Computed values

SevenNet-l3i5 (machine-learned potential) predicts that SrLuZn2Ga2 in P-3m1 has a bulk modulus of 54 GPa.
r2SCAN gives tetragonal InAgS$_2$ a lowest optical phonon at the zone centre (negative if imaginary) of 31.74 cm⁻¹.
HSE06 gives BiInNi in P6$_3$mc, hexagonal a lowest optical phonon at the zone centre (negative if imaginary) of 46.01 cm⁻¹.
rev-vdW-DF2 gives Sn$_2$Cu in Pnnm, orthorhombic (remark: doubtful: it includes the strain energy of another functional's geometry) a formation energy of 0.1 eV per atom.
r2SCAN gives VSnO4 in I41md a density of 5.905 g/cm³, a mean distance to the nearest neighbour of 1.939 Å, a lattice constant a of 6.512 Å, a lattice constant c of 6.197 Å, a mean distance from Sn to its 6 nearest neighbours of 2.047 Å and a mean distance from V to its 6 nearest neighbours of 1.952 Å.
In the lab, C (cubic, Fd-3m) shows a longitudinal speed of sound of 18.2 km/s. In the lab, C (diamond, Fd-3m) shows a Poisson's ratio of 0.07 (CVD), a transverse speed of sound of 12.8 km/s and a Debye temperature of 1860 K (approximate). r2SCAN gives hexagonal diamond (C) an elastic constant C44 of 485.8 GPa, a highest zone-centre vibration of the computed cell of 1328 cm⁻¹, a Poisson's ratio (Hill average) of 0.064, a longitudinal speed of sound in a polycrystal of 18.39 km/s, a transverse speed of sound in a polycrystal of 12.55 km/s and an elastic Debye temperature of 2284 K.
PET-MAD-S 1.6 (machine-learned potential) gives ZrBa$_2$Li$_2$S$_5$ in C2/m, monoclinic (+1% (001) biaxial strain) an energy relative to the unstrained cell of 1.360 meV/atom and a mean in-plane stress, positive in tension of 0.917 GPa.
PBEsol predicts that Ba2SrAs2 in P-3m1 has a shear modulus (Hill average) of 13.44 GPa, a Young's modulus (Hill average) of 35.66 GPa, an elastic constant C11 of 54.81 GPa, an elastic constant C12 of 31.13 GPa, an elastic constant C13 of 22.77 GPa and an elastic constant C33 of 47.40 GPa.
r²SCAN+SOC gives Ti$_2$Ge in I4/mmm, tetragonal a volume of 16 Å³ per atom.
r²SCAN+D3(BJ) gives ordered Zr$_{0.5}$Ti$_{0.5}$SeS in P2/m, monoclinic a lattice constant a of 5.962 Å, a lattice constant b of 3.595 Å, a lattice constant c of 6.241 Å, a density of 4.484 g/cm³, a mean distance to the nearest neighbour of 2.507 Å and a mean distance from S to its 3 nearest neighbours of 2.486 Å.
MVS gives Cu$_2$MgGeSe$_4$ in I$\bar{4}$2m, tetragonal a mean electron effective mass of 0.19 electron masses.
HISS predicts that MnRb$_2$CsO$_4$ in I$\bar{4}$, tetragonal (remark: without LO-TO splitting) has a highest zone-center phonon frequency of 850 cm⁻¹.
PET-OMAD-S (machine-learned potential) gives Sn2Hg4Se5Te in P3m1 an elastic constant C44 of 10.36 GPa and a Poisson's ratio (Hill average) of 0.420.
WC gives SnBi$_2$CaO$_6$ in R3, rhombohedral a computed band gap of 3.0 eV.
r2SCAN predicts that Hg$_3$Mg$_3$Se$_5$Te in P3m1, trigonal has a lowest optical phonon at the zone centre (negative if imaginary) of 16.01 cm⁻¹.
PBEsol predicts that Au$_3$Rb$_2$KCs$_3$F$_3$ in Cm, monoclinic (remark: doubtful) has a hole mass (harmonic mean over directions) of 1.046 m_e.
r2SCAN gives ordered GeS$_{0.25}$Se$_{0.25}$Te$_{0.5}$ in R3m, rhombohedral (external pressure of 3 GPa) a volume of 23 Å³ per atom.
HSE06 gives WAg2Cu in P4/mmm (remark: doubtful) a mean Fermi velocity of 5.805 10⁵ m/s.
HSE12 predicts that PbMg$_2$SiSb$_4$ in I$\bar{4}$, tetragonal (-1.6% (001) biaxial strain) has a computed smallest direct gap of 1.085 eV, an energy relative to the unstrained cell of 3.033 meV/atom and a mean in-plane stress, positive in tension of -0.934 GPa.
PET-OMAD-S (machine-learned potential) predicts that B$_2$NP in P$\bar{4}$m2, tetragonal (external pressure of 2 GPa) has a volume of 9 Å³ per atom.
HSE06 predicts that VInAsF6 in P3 has a largest spin moment on one atom of 2.390 μB.
PBEsol+SOC predicts that Rh$_2$RuTa in P4/mmm, tetragonal has a density of states within about 0.2 eV of the Fermi level of 0.780 states/eV per atom.
PBEsol gives ordered GaAs$_{0.5}$Sb$_{0.5}$ in R$\bar{3}$m, rhombohedral (remark: doubtful) a lattice constant c of 20.08 Å.
TM gives CaBa$_2$SeO$_6$ in Fm$\bar{3}$m, cubic a formation energy of -2.3 eV per atom.